Simulation summary

RPBE on r2SCAN geometries gives a single Re vacancy at the (0001) deformation fault (I2) in Re [P6<sub>3</sub>/mmc] (remark: not checked against measurements; the reference site may not be converged) a segregation energy (on the site nearest the fault plane, negative if bound) of -0.018 eV and a segregation energy (on the lowest site near the fault, negative if bound) of -0.038 eV.
PBEsol on rescaled r2SCAN geometries (VASP) predicts that Ag on Au's site at the coherent twin boundary on (111) in Au [Fm-3m] (remark: not checked against measurements) has a segregation energy (on the site nearest the fault plane, negative if bound) of 0.002 eV and a segregation energy (on the lowest site near the fault, negative if bound) of 0.000 eV.
r2SCAN+rVV10 on rescaled rev-vdW-DF2 geometries gives O in place of one Rh atom 2.3 Å below the Al/Rh-terminated RhAl(110) surface (O relaxes off the site) (remark: the same calculation in rev-vdW-DF2 missed its lab check on pure metals; metastable, as the impurity lies over 1 eV lower away from the site; reference state: run without spin, though it may be magnetic) a segregation energy (from the like site 4.3 Å deep, negative if this site is favored) of -0.50 eV.
BEEF-vdW on rescaled rev-vdW-DF2 geometries gives As in place of one Co atom 0.9 Å below the Co/Si-terminated CoSi(100) surface (As relaxes off the site) (remark: the same calculation in rev-vdW-DF2 missed its lab check on pure metals) a segregation energy (from the like site 4.3 Å deep, negative if this site is favored) of -3.97 eV.
RPBE on rescaled r2SCAN geometries (VASP) predicts that substitutional Mo on the Al sublattice at an anti-phase boundary on (111) in Al<sub>3</sub>Sc [Pm-3m] (1/2[1-10] translation across the fault plane) (remark: not checked against measurements) has a segregation energy (on the site nearest the fault plane, negative if bound) of 0.001 eV and a segregation energy (on the lowest site near the fault, negative if bound) of -0.851 eV.
RPBE on r2SCAN geometries gives Se on Ru's site at the top of the slip by 1/3[-12-10] on (10-10) in Ru [P63/mmc] (remark: not checked against measurements) a segregation energy (on the site nearest the fault plane, negative if bound) of -0.932 eV.
r2SCAN (VASP) gives H interstitial at the (111) intrinsic stacking fault in Ag [Fm-3m] (remark: not checked against measurements) a segregation energy (on the lowest site in the fault, negative if bound) of -0.017 eV.
r2SCAN (VASP) predicts that Sn on Ga's site at the antiphase boundary on (110) in GaSb [F-43m] (charge +1) (remark: not checked against measurements) has a segregation energy (on the site nearest the fault plane, negative if bound) of -0.184 eV.